Computed values

According to r2SCAN+rVV10, La3P2I (Immm) has a net magnetization of 0.00 Bohr magnetons per atom.
At the HSE06 level, TiLi2S3 (C2/m) shows a calculated band gap of 1.60 eV.
According to r2SCAN+rVV10, Y2C electride has a net magnetization of 0.10 Bohr magnetons per atom.
According to optB86b-vdW, SnI2 (Cmcm) has a formation energy of -0.48 eV atom⁻¹. Measurements on SnI2 (C2/m) find a formation enthalpy of -143.5 kJ/mol, or -0.4958 eV/atom (298 K).
According to PBEsol, for the best-conducting or the mean polarisation, PtCaSr (Pnma) (wavelength: 633, thickness: 10) (remark: above a zero of ε1 at 0.37 eV that is too damped to count) has a lowest plasmon energy for the electric field along the most conductive direction or averaged over directions of 8.44 eV.
At the r2SCAN, from the optical spectrum level, Sn7Sc2 (I-4m2) shows a Drude plasma energy ħω_p of 4.71 eV.
At the r2SCAN level, 3R-NbS2 (R3m) shows a formation energy of -1.21 eV atom⁻¹. Measurements on NbS2 (phase not stated) find a formation enthalpy of -356 kJ/mol (298.15 K).
According to HSE06, RbBrCl4 (C2/m) has a calculated band gap of 3.56 eV.
At the r2SCAN+rVV10 level, Li2HgBr4 (Pmn21) shows a max. k_t² of 6.3 %, a highest longitudinal piezoelectric charge constant of 20.1 pC/N, a largest e33 over all crystal orientations of 0.34 C m⁻², a maximum e31,f of 0.38 C m⁻², a maximum longitudinal piezoelectric voltage coefficient of 278.1 mV m/N and a largest ratio of the squared effective piezoelectric coefficient e31,f to the absolute permittivity of 2.3 GPa.
At the DD-r2SCANH with spin-orbit coupling level, Re2Pb5O12 (P-1) shows a calculated band gap of 3.92 eV.
According to r2SCAN+D4, MoP2Se2 (P6_3/mmc) has an atomic volume of 20.8 Å^3/atom.
At the r2SCAN+rVV10 level, SnVTiC (P-3m1) shows a solar absorptivity of a planar surface of 45 %, a negative of the ratio of the real to the imaginary part of the permittivity at 633 nm of 0.00, a reflectivity at 633 nm of 47 % and a difference in reflectivity between polarization directions at a wavelength of 633 nm of 1 points.